polar orthorhombic (Pca21) Hf0.5Zr0.5O2 with La on 3.12% of the cation sites, Gd on 3.12% of the cation sites and compensating vacancies on 1.56% of the O sites, stress-free, one quasi-random Hf15Zr15LaGdO63 cell, single domain, axis 1 the long one and 3 along the polarization as counted from fluorite
functional: PBEsol
remark: not checked against measurements
piezoelectric stress constant e33: -1.50 C/m²
piezoelectric stress constant e31: -1.37 C/m²
piezoelectric stress constant e32: -1.67 C/m²
piezoelectric stress constant e15: -0.21 C/m²
piezoelectric stress constant e24: 0.68 C/m²

Zn-Zr co-doped wurtzite AlN with 8.33% Zn and 8.33% Zr on the cation sites, (0001) film, equibiaxial strain +1%, one SQS realization (Al40Zn4Zr4N48), single polarization domain
functional: PBEsol
remark: not checked against measurements
piezoelectric stress constant e33: 2.10 C/m²
piezoelectric stress constant e31: -0.64 C/m²
piezoelectric stress constant e15: -0.28 C/m²
e31,f: -1.52 C/m²

polar orthorhombic (Pca21) HfO2 with Y on 12.5% of the cation sites, Si on 6.25% of the cation sites and compensating vacancies on 3.12% of the O sites, stress-free, one quasi-random Hf26Y4Si2O62 cell, single domain, axis 1 the long one and 3 along the polarization as counted from fluorite
functional: r2SCAN+rVV10
remark: not checked against measurements; the polar phase is strongly distorted; functionals disagree widely
piezoelectric stress constant e33: -1.58 C/m²

Li-Ti co-doped wurtzite AlN with 2.08% Li and 4.17% Ti on the cation sites, 0 GPa, Al45Ti2LiN48 quasirandom supercell, single configuration, one polar domain
functional: PBEsol
remark: not checked against measurements
piezoelectric stress constant e33: 1.72 C/m²
piezoelectric stress constant e31: -0.63 C/m²
piezoelectric stress constant e15: -0.32 C/m²
e31,f: -1.23 C/m²

Be-Ti co-doped wurtzite GaN with 4.17% Be and 4.17% Ti on the cation sites, 0 GPa, Ga44Be2Ti2N48 quasirandom supercell, single configuration, one polar domain
functional: HSE06
remark: not checked against measurements
piezoelectric stress constant e33: 0.74 C/m²
piezoelectric stress constant e31: -0.35 C/m²
piezoelectric stress constant e15: -0.24 C/m²
e31,f: -0.55 C/m²

w-AlN:Sc with Sc at 41.7% of cation sites, (0001) film, equibiaxial strain -1%, one SQS realization (Al28Sc20N48), single polarization domain
functional: LDA
remark: not checked against measurements; functionals disagree widely
piezoelectric stress constant e33: 2.95 C/m²

Ca-Hf co-doped wurtzite AlN with 4.17% Ca and 4.17% Hf on the cation sites, 0 GPa, Al44Ca2Hf2N48 quasirandom supercell, single configuration, one polar domain
functional: r2SCAN+rVV10
remark: not checked against measurements
piezoelectric stress constant e33: 1.72 C/m²
piezoelectric stress constant e31: -0.63 C/m²
piezoelectric stress constant e15: -0.33 C/m²
e31,f: -1.24 C/m²

Pca2₁ HfO2, single-domain (111) epitaxial film at -2% in-plane biaxial strain, 1 ∥ long axis, 3 ∥ polarization defined relative to the fluorite phase
functional: r2SCAN+rVV10
remark: not checked against measurements
piezoelectric stress constant e33: -1.75 C/m²
piezoelectric stress constant e31: -1.20 C/m²
piezoelectric stress constant e32: -1.52 C/m²
piezoelectric stress constant e15: -0.14 C/m²
piezoelectric stress constant e24: 0.69 C/m²

wurtzite Al0.67Sc0.33N with Ca on 8.33% of the cation sites and O on 8.33% of the anion sites, 0 GPa, Al28Sc16Ca4N44O4 quasirandom supercell, single configuration, one polar domain
functional: PBEsol
remark: not checked against measurements
piezoelectric stress constant e33: 2.55 C/m²
piezoelectric stress constant e31: -0.74 C/m²
piezoelectric stress constant e15: -0.31 C/m²
e31,f: -2.58 C/m²

w-GaN:Y with Y at 33.3% of cation sites, (0001) film, equibiaxial strain +3%, one SQS realization (Ga32Y16N48), single polarization domain
functional: PBEsol
remark: not checked against measurements
piezoelectric stress constant e33: 2.33 C/m²
piezoelectric stress constant e31: -0.46 C/m²
piezoelectric stress constant e15: -0.16 C/m²
e31,f: -1.73 C/m²

polar orthorhombic (Pca21) HfO2 with Sr on 3.12% of the cation sites and compensating vacancies on 1.56% of the O sites, (111) film at -2% biaxial strain, one quasi-random Hf31SrO63 cell, single domain, axis 1 the long one and 3 along the polarization as counted from fluorite
functional: r2SCAN+rVV10
remark: not checked against measurements
piezoelectric stress constant e33: -1.85 C/m²
piezoelectric stress constant e31: -1.20 C/m²
piezoelectric stress constant e32: -1.70 C/m²
piezoelectric stress constant e15: -0.14 C/m²
piezoelectric stress constant e24: 0.60 C/m²

Hf0.5Zr0.5O2:Y (Pca2₁, 12.5% cation-site substitution, 3.12% of O sites vacant for charge balance), coherently strained (111) film, -2% biaxial, disorder represented by one Hf14Zr14Y4O62 quasirandom cell, single ferroelectric domain, 1-axis long, 3-axis parallel to the fluorite-referenced polarization
functional: LDA
remark: not checked against measurements
piezoelectric stress constant e33: -1.23 C/m²
piezoelectric stress constant e31: 0.25 C/m²
piezoelectric stress constant e32: -1.14 C/m²
piezoelectric stress constant e15: 0.23 C/m²
piezoelectric stress constant e24: 0.84 C/m²